According to r2SCAN + spin-orbit coupling + Boltzmann transport with a constant mean free path, β-SrSi2 (space group I41/amd) (r2SCAN structure) (remark: not checked against measurements) has a transverse orbital magnetoresistance Δρ/ρ (averaged over three axes, with field times mean free path at 100 T nm) of 2.3 %, a transverse orbital magnetoresistance Δρ/ρ (averaged over three axes, with field times mean free path at 1000 T nm) of 50 %, a longitudinal orbital magnetoresistance Δρ/ρ (averaged over three axes, with field times mean free path at 100 T nm) of 1.2 % and a longitudinal orbital magnetoresistance Δρ/ρ (averaged over three axes, with field times mean free path at 1000 T nm) of 21 %.
At the LAK + Boltzmann transport with a constant mean free path level, LuNiAl4 (space group Cmcm, #63) (relaxed using the r2SCAN functional, a the shortest axis and b the longest) (remark: not checked against measurements) shows a transverse orbital magnetoresistance Δρ/ρ (averaged over three axes, with field times mean free path at 100 T nm) of 2.3 %, a transverse orbital magnetoresistance Δρ/ρ (averaged over three axes, with field times mean free path at 1000 T nm) of 49 %, a longitudinal orbital magnetoresistance Δρ/ρ (averaged over three axes, with field times mean free path at 100 T nm) of 1.6 % and a longitudinal orbital magnetoresistance Δρ/ρ (averaged over three axes, with field times mean free path at 1000 T nm) of 25 %.
According to r2SCAN + Boltzmann transport with a constant mean free path, NbPS (space group Immm, #71) (crystal structure from r²SCAN, cell edges a, b, c in order of increasing length) (remark: not checked against measurements) has a transverse orbital magnetoresistance Δρ/ρ (averaged over three axes, with field times mean free path at 100 T nm) of 1.3 %, a transverse orbital magnetoresistance Δρ/ρ (averaged over three axes, with field times mean free path at 1000 T nm) of 46 %, a longitudinal orbital magnetoresistance Δρ/ρ (averaged over three axes, with field times mean free path at 100 T nm) of 0.41 % and a longitudinal orbital magnetoresistance Δρ/ρ (averaged over three axes, with field times mean free path at 1000 T nm) of 10 %.
According to LAK + Boltzmann transport with a constant mean free path, D022 VNi3 (space group I4/mmm, #139) (r2SCAN lattice parameters and atomic positions) (remark: not checked against measurements) has a transverse orbital magnetoresistance Δρ/ρ (averaged over three axes, with field times mean free path at 100 T nm) of 0.19 %, a transverse orbital magnetoresistance Δρ/ρ (averaged over three axes, with field times mean free path at 1000 T nm) of 11 %, a longitudinal orbital magnetoresistance Δρ/ρ (averaged over three axes, with field times mean free path at 100 T nm) of 0.14 % and a longitudinal orbital magnetoresistance Δρ/ρ (averaged over three axes, with field times mean free path at 1000 T nm) of 10 %.
According to r2SCAN + spin-orbit coupling + Boltzmann transport with a constant mean free path, Pd5TlSe (space group P4/mmm, #123) (r2SCAN lattice parameters and atomic positions) (remark: not checked against measurements) has a transverse orbital magnetoresistance Δρ/ρ (averaged over three axes, with field times mean free path at 100 T nm) of 1.1 %, a transverse orbital magnetoresistance Δρ/ρ (averaged over three axes, with field times mean free path at 1000 T nm) of 36 %, a longitudinal orbital magnetoresistance Δρ/ρ (averaged over three axes, with field times mean free path at 100 T nm) of 0.71 % and a longitudinal orbital magnetoresistance Δρ/ρ (averaged over three axes, with field times mean free path at 1000 T nm) of 18 %.
According to r2SCAN + spin-orbit coupling + Boltzmann transport with a constant mean free path, YAu (space group Cmcm, #63) (relaxed using the r2SCAN functional, a the shortest axis and b the longest) (remark: not checked against measurements) has a transverse orbital magnetoresistance Δρ/ρ (averaged over three axes, with field times mean free path at 100 T nm) of 0.99 %, a transverse orbital magnetoresistance Δρ/ρ (averaged over three axes, with field times mean free path at 1000 T nm) of 36 %, a longitudinal orbital magnetoresistance Δρ/ρ (averaged over three axes, with field times mean free path at 100 T nm) of 0.47 % and a longitudinal orbital magnetoresistance Δρ/ρ (averaged over three axes, with field times mean free path at 1000 T nm) of 16 %.
According to LAK + Boltzmann transport with a constant mean free path, Mg3Au (space group P63/mmc) (r2SCAN structure) (remark: not checked against measurements) has a transverse orbital magnetoresistance Δρ/ρ (averaged over three axes, with field times mean free path at 100 T nm) of 1.8 %, a transverse orbital magnetoresistance Δρ/ρ (averaged over three axes, with field times mean free path at 1000 T nm) of 39 %, a longitudinal orbital magnetoresistance Δρ/ρ (averaged over three axes, with field times mean free path at 100 T nm) of 0.79 % and a longitudinal orbital magnetoresistance Δρ/ρ (averaged over three axes, with field times mean free path at 1000 T nm) of 12 %.
At the r2SCAN + spin-orbit coupling + Boltzmann transport with a constant mean free path level, BaNiSn3 (space group I4mm, #107) (r2SCAN lattice parameters and atomic positions) (remark: not checked against measurements) shows a transverse orbital magnetoresistance Δρ/ρ (averaged over three axes, with field times mean free path at 100 T nm) of 2.1 %, a transverse orbital magnetoresistance Δρ/ρ (averaged over three axes, with field times mean free path at 1000 T nm) of 50 %, a longitudinal orbital magnetoresistance Δρ/ρ (averaged over three axes, with field times mean free path at 100 T nm) of 1.1 % and a longitudinal orbital magnetoresistance Δρ/ρ (averaged over three axes, with field times mean free path at 1000 T nm) of 19 %.